{"compound": "amorphous In-Zn-O with In:Zn = 2:1", "system": "In atom (neighbours O at 2.07, 2.13, 2.21 and 2.22 Å; nearest metal Zn at 3.24 Å; 2.04 Å from the defect) with the most spin in its sphere at an O vacancy (charge +1; the missing O was bonded to 4 In; nearest metals In at 2.0 Å, In at 2.3 Å, In at 2.4 Å, In at 2.8 Å and Zn at 3.7 Å)", "method": "DFT-r2SCAN", "remark": "not checked against measurements; a learned potential made the glass; the structure isn't a minimum in HSE06; it may ionize in a larger cell; this method's Ga and In couplings were 30 to 70% too small in two measured radicals; the isotropic part lacks core polarization; this form is never the stable one in HSE06", "isotropic ¹¹⁵In hyperfine coupling [MHz]": 3884, "principal ¹¹⁵In hyperfine value (smallest in size) [MHz]": 3791, "principal ¹¹⁵In hyperfine value (middle in size) [MHz]": 3793, "principal ¹¹⁵In hyperfine value (largest in size) [MHz]": 4069}
{"compound": "underdense amorphous InGaZnO₄ of density 5.24 g/cm³", "system": "In atom (neighbours O at 2.05, 2.11, 2.14, 2.16 and 2.48 Å; nearest metal Ga at 3.05 Å; 6.65 Å from the defect) at an O vacancy holding one H (charge 0; as H on metal; the missing O was bonded to 1 In, 1 Ga and 1 Zn; nearest metals Zn at 1.9 Å, In at 2.3 Å, Ga at 3.2 Å, In at 3.7 Å and In at 3.8 Å)", "method": "HSE06 on r2SCAN geometries", "remark": "not checked against measurements; a learned potential made the glass; it may ionize in a larger cell; this method's Ga and In couplings were 30 to 70% too small in two measured radicals; the isotropic part lacks core polarization; this form is never the stable one in HSE06", "isotropic ¹¹⁵In hyperfine coupling [MHz]": 680, "principal ¹¹⁵In hyperfine value (smallest in size) [MHz]": 676, "principal ¹¹⁵In hyperfine value (middle in size) [MHz]": 677, "principal ¹¹⁵In hyperfine value (largest in size) [MHz]": 687}
{"compound": "non-crystalline In–Ga–Zn oxide with [In]:[Ga]:[Zn] = 3:1:2", "system": "In atom (neighbours O at 2.08, 2.09, 2.12, 2.19 and 2.33 Å; nearest metal Ga at 3.15 Å; 2.22 Å from the defect) at an O vacancy (charge +1; the missing O was bonded to 4 In; nearest metals In at 1.9 Å, In at 2.2 Å, In at 2.3 Å, In at 2.4 Å and Ga at 3.4 Å)", "method": "LAK on r2SCAN geometries", "remark": "not checked against measurements; a learned potential made the glass; it may ionize in a larger cell; the isotropic part lacks core polarization", "isotropic ¹¹⁵In hyperfine coupling [MHz]": 62.0, "principal ¹¹⁵In hyperfine value (smallest in size) [MHz]": 55.0, "principal ¹¹⁵In hyperfine value (middle in size) [MHz]": 59.0, "principal ¹¹⁵In hyperfine value (largest in size) [MHz]": 71.0}
{"compound": "non-crystalline In–Ga–Zn oxide with [In]:[Ga]:[Zn] = 1:1:2", "system": "In atom (neighbours O at 2.10, 2.13, 2.15, 2.21 and 2.38 Å; nearest metal Zn at 3.00 Å; 2.2 Å from the defect) at an O vacancy (charge +1; the missing O was bonded to 1 In and 2 Zn; nearest metals Zn at 1.7 Å, Zn at 2.2 Å, In at 2.2 Å, Zn at 2.8 Å and In at 3.2 Å)", "method": "HSE06 on r2SCAN geometries", "remark": "not checked against measurements; a learned potential made the glass; it may ionize in a larger cell; this method's Ga and In couplings were 30 to 70% too small in two measured radicals; the isotropic part lacks core polarization; this form is never the stable one in HSE06", "isotropic ¹¹⁵In hyperfine coupling [MHz]": 796, "principal ¹¹⁵In hyperfine value (smallest in size) [MHz]": 771, "principal ¹¹⁵In hyperfine value (middle in size) [MHz]": 772, "principal ¹¹⁵In hyperfine value (largest in size) [MHz]": 845}
{"compound": "amorphous In-Ga-Zn oxide (In:Ga:Zn = 1:2:1)", "system": "In atom (neighbours O at 2.08, 2.15, 2.19, 2.23, 2.30 and 2.32 Å; nearest metal Ga at 3.17 Å; 4.19 Å from the defect) at an O vacancy (charge +1; the missing O was bonded to 1 In and 2 Zn; nearest metals Zn at 1.8 Å, In at 1.8 Å, Zn at 1.9 Å, Ga at 3.5 Å and Ga at 3.7 Å)", "method": "HSE06 on r2SCAN geometries", "remark": "not checked against measurements; a learned potential made the glass; this method's Ga and In couplings were 30 to 70% too small in two measured radicals; the isotropic part lacks core polarization; this form is never the stable one in HSE06", "isotropic ¹¹⁵In hyperfine coupling [MHz]": 138, "principal ¹¹⁵In hyperfine value (smallest in size) [MHz]": 134, "principal ¹¹⁵In hyperfine value (middle in size) [MHz]": 134, "principal ¹¹⁵In hyperfine value (largest in size) [MHz]": 146}
{"compound": "amorphous In-Zn oxide (In:Zn = 1:2)", "system": "In atom (neighbours O at 2.03, 2.13, 2.16 and 2.54 Å; nearest metal Zn at 3.02 Å; 1.86 Å from the defect) with the most spin in its sphere at an O vacancy (charge +1; the missing O was bonded to 4 In; nearest metals In at 1.9 Å, In at 2.0 Å, In at 2.5 Å, Zn at 2.9 Å and In at 3.0 Å)", "method": "HSE06 on r2SCAN geometries", "remark": "not checked against measurements; a learned potential made the glass; it may ionize in a larger cell; this method's Ga and In couplings were 30 to 70% too small in two measured radicals; the isotropic part lacks core polarization; this form is never the stable one in HSE06", "isotropic ¹¹⁵In hyperfine coupling [MHz]": 2820, "principal ¹¹⁵In hyperfine value (smallest in size) [MHz]": 2752, "principal ¹¹⁵In hyperfine value (middle in size) [MHz]": 2754, "principal ¹¹⁵In hyperfine value (largest in size) [MHz]": 2955}
{"compound": "non-crystalline In–Ga–Zn oxide with [In]:[Ga]:[Zn] = 1:3:6", "system": "In atom (neighbours O at 2.07, 2.13, 2.23, 2.25, 2.26 and 2.27 Å; nearest metal Ga at 3.06 Å; 4.51 Å from the defect) at an O vacancy (charge +1; the missing O was bonded to 1 Ga and 3 Zn; nearest metals Ga at 1.8 Å, Zn at 1.9 Å, Zn at 2.1 Å, Zn at 2.6 Å and Ga at 3.1 Å)", "method": "HSE06 on r2SCAN geometries", "remark": "not checked against measurements; a learned potential made the glass; this method's Ga and In couplings were 30 to 70% too small in two measured radicals; the isotropic part lacks core polarization; this form is never the stable one in HSE06", "isotropic ¹¹⁵In hyperfine coupling [MHz]": 101, "principal ¹¹⁵In hyperfine value (smallest in size) [MHz]": 97.0, "principal ¹¹⁵In hyperfine value (middle in size) [MHz]": 97.0, "principal ¹¹⁵In hyperfine value (largest in size) [MHz]": 108}
{"compound": "amorphous-phase In₂O₃", "system": "In atom (neighbours O at 2.07, 2.14, 2.24, 2.24, 2.26 and 2.33 Å; nearest metal In at 3.20 Å; 5.22 Å from the defect) at an O vacancy (charge +1; the missing O was bonded to 3 In; nearest metals In at 2.0 Å, In at 2.1 Å, In at 2.5 Å, In at 3.4 Å and In at 3.7 Å)", "method": "DFT-r2SCAN", "remark": "not checked against measurements; a learned potential made the glass; this method's Ga and In couplings were 30 to 70% too small in two measured radicals; the isotropic part lacks core polarization; this form is never the stable one in HSE06", "isotropic ¹¹⁵In hyperfine coupling [MHz]": 56.6, "principal ¹¹⁵In hyperfine value (smallest in size) [MHz]": 54.9, "principal ¹¹⁵In hyperfine value (middle in size) [MHz]": 55.1, "principal ¹¹⁵In hyperfine value (largest in size) [MHz]": 59.9}
{"compound": "non-crystalline In–Ga–Zn oxide with [In]:[Ga]:[Zn] = 2:1:1", "system": "In atom (neighbours O at 2.05, 2.05, 2.15, 2.16 and 2.29 Å; nearest metal Zn at 2.98 Å; 5.14 Å from the defect) at an O vacancy (charge +1; the missing O was bonded to 2 In and 1 Ga; nearest metals Ga at 1.8 Å, In at 2.1 Å, In at 2.4 Å, In at 2.8 Å and Ga at 3.4 Å)", "method": "LAK on r2SCAN geometries", "remark": "not checked against measurements; a learned potential made the glass; the isotropic part lacks core polarization; this form is never the stable one in HSE06", "isotropic ¹¹⁵In hyperfine coupling [MHz]": 62.3, "principal ¹¹⁵In hyperfine value (smallest in size) [MHz]": 60.0, "principal ¹¹⁵In hyperfine value (middle in size) [MHz]": 60.0, "principal ¹¹⁵In hyperfine value (largest in size) [MHz]": 66.8}
{"compound": "non-crystalline In–Ga–Zn oxide with [In]:[Ga]:[Zn] = 4:1:1", "system": "In atom (neighbours O at 2.09, 2.10, 2.16, 2.17 and 2.18 Å; nearest metal Zn at 2.94 Å; 3.63 Å from the defect) at interstitial H (charge 0; as H on metal; nearest metals Zn at 1.7 Å, In at 2.5 Å, In at 2.7 Å, Zn at 2.9 Å and In at 3.1 Å)", "method": "HSE06 on r2SCAN geometries", "remark": "a learned potential made the glass; the structure isn't a minimum in HSE06; this method's Ga and In couplings were 30 to 70% too small in two measured radicals; the isotropic part lacks core polarization; this form is never the stable one in HSE06", "isotropic ¹¹⁵In hyperfine coupling [MHz]": -32.9, "principal ¹¹⁵In hyperfine value (smallest in size) [MHz]": -32.2, "principal ¹¹⁵In hyperfine value (middle in size) [MHz]": -33.0, "principal ¹¹⁵In hyperfine value (largest in size) [MHz]": -33.5}
{"compound": "amorphous In-Zn-O with In:Zn = 1:5", "system": "In atom (neighbours O at 2.09, 2.13, 2.16, 2.19 and 2.24 Å; nearest metal Zn at 2.97 Å; 3.26 Å from the defect) at interstitial H (charge 0; as H on metal; nearest metals Zn at 1.6 Å, Zn at 1.8 Å, In at 2.7 Å, Zn at 2.9 Å and Zn at 2.9 Å)", "method": "DFT-r2SCAN", "remark": "a learned potential made the glass; the structure isn't a minimum in HSE06; this method's Ga and In couplings were 30 to 70% too small in two measured radicals; the isotropic part lacks core polarization; this form is never the stable one in HSE06", "isotropic ¹¹⁵In hyperfine coupling [MHz]": -48.1, "principal ¹¹⁵In hyperfine value (smallest in size) [MHz]": -47.3, "principal ¹¹⁵In hyperfine value (middle in size) [MHz]": -48.2, "principal ¹¹⁵In hyperfine value (largest in size) [MHz]": -48.7}
{"compound": "non-crystalline In–Ga–Zn oxide with [In]:[Ga]:[Zn] = 2:1:2", "system": "In atom (neighbours O at 2.10, 2.11, 2.17, 2.24 and 2.25 Å; nearest metal In at 3.10 Å; 3.14 Å from the defect) at an O vacancy (charge +1; the missing O was bonded to 2 Ga and 1 Zn; nearest metals Ga at 1.7 Å, Zn at 2.0 Å, Ga at 2.3 Å, Zn at 3.0 Å and In at 3.1 Å)", "method": "LAK on r2SCAN geometries", "remark": "not checked against measurements; a learned potential made the glass; it may ionize in a larger cell; the isotropic part lacks core polarization; this form is never the stable one in HSE06", "isotropic ¹¹⁵In hyperfine coupling [MHz]": 73.0, "principal ¹¹⁵In hyperfine value (smallest in size) [MHz]": 72.0, "principal ¹¹⁵In hyperfine value (middle in size) [MHz]": 73.0, "principal ¹¹⁵In hyperfine value (largest in size) [MHz]": 74.0}